DFT results

* monoclinic Au4 Sc1 in No. 11, spin-paired calculation: r²SCAN V/N 17.8 A^3/atom
* SnO in Cmce: HSE06+D3 net magnetic moment μ 0.00 μ_B/atom
* monoclinic double perovskite Sr2CaMoO6: DD-r²SCANH with spin-orbit coupling smallest vertical gap relative to the band gap Eg, both from DD-r2SCANH 0.04 eV
* Ca35RuN12Te18 in P1: r²SCAN+rVV10 V/N 24.4 A^3/atom
* monoclinic Ge23 Mn1 O48 in No. 5: r²SCANh V/N 13.6 A^3/atom
* monoclinic Al2 Fe1 Li3 O6 in No. 12: HSE06 calculated band gap Eg 3.83 eV
* tetragonal Al1 Bi2 Ga1 in No. 122: r²SCAN+rVV10 shear modulus 25 GPa, Young's modulus E 64 GPa
* monoclinic Te8 V5 in No. 12: r²SCAN+rVV10 ρ 6.63 g/cc, energy above the convex hull of competing phases 152 meV/atom, E_coh 3.86 eV per atom, electronic DOS g(EF) 0.42 per eV per atom
* NiAs-type PtBi: GGA-PBEsol mean E_vac for a set of vacancies 1.20 eV
* Pt4Cu5 in I4/mmm, (301) surface: r²SCAN meta-GGA (r2SCAN) adsorption energy for *C 2.061 eV, r²SCAN adsorption energy of CH3 0.37 eV, E_ads(C) − E_ads(CH3) (r²SCAN) 1.69 eV
* rhombohedral Cd1 In1 P1 S1 in No. 160, Zn_In defect: a hydrogen-like model (on r²SCAN+rVV10's band mass) (remark: a hydrogen-like estimate) acceptor level above the VBM 0.06 eV, distance of the deepest charge transition level from the closer band edge 0.06 eV
* TiTa2Fe8Al in R3m: r²SCAN V/N 13.1 A^3/atom